According to GGA-PBEsol, polar orthorhombic zirconium dioxide (ε_biax = -1% in the (001) plane) has a distance from Zr to its farthest first-shell neighbor of 2.236 Å and a perpendicular strain ε⊥ along the (001) normal of 0.698 %.
According to B3LYP, CdZn4Te5 (cadmium zinc telluride) (I-4m2) (ε_biax = +1.5% in the (001) plane) has a computed VBM–CBM gap of 1.79 eV.
At the GW (G₀W₀@PBE) level, InAlS3 (Cm) (-3% uniaxial strain along [010]) shows a computed VBM–CBM gap of 1.65 eV.
At the r²SCAN level, Ta3NbN4O4 (Cm) shows a computed direct gap Eg,dir of 2.619 eV.